At the revPBE+D3 level, the (110) surface of AlSb in F-43m (10.9 Å film) (remark: doubtful: it includes the strain energy of another functional's geometry) shows a surface energy of 0.7 J/m².

According to DFT-PBEsol, a film, in (11-20) orientation, of AlO6ScY2 (about 8 Å thick, with Se for the outermost O) has an ionisation energy of 6.7 eV.

According to DFT-PBE, a bismuth selenide iodide(010) slab in Pnma (4.2 Å film) has an ionisation energy of 6.0 eV. As measured, BiSeI (Pnma) has an ionisation energy of 6.3 eV (approximate; BiOI contamination observed on sample surface).

According to r²SCAN+D4, a Cl4H2Mg3(100) slab in I4/mmm (14.6 Å film) has an ionisation energy of 7.8 eV.

At the DFT-r2SCAN level, a neutral Hf vacancy in HfTiO4 in Pmc21 (24-atom cell) shows an average outward relaxation of the first-neighbor shell around the defect of -0.349 Å and a largest displacement of a host atom of 2.904 Å.

At the PW91 level, the (010) surface of Ti2CrN3 in Immm (6.3 Å film) (remark: doubtful: it includes the strain energy of another functional's geometry) shows a surface energy of 1.2 J/m².

At the HSE06@PBE level, the point defect V_{O}^{0} (site 2 of 4) in ordered Si0.75Ge0.25O2 in C2 (24-atom cell) shows a calculated largest eigenvalue gap in the neighborhood of the Fermi level of 5.911 eV and a calculated energy separation between the highest filled and lowest empty states of 5.911 eV.

According to DFT-HSE06, the point defect Sc_{In}^{0} in InN3Sc2 in Immm (30-atom cell) has a calculated largest eigenvalue gap in the neighborhood of the Fermi level of 2.144 eV and a calculated energy separation between the highest filled and lowest empty states of 2.144 eV.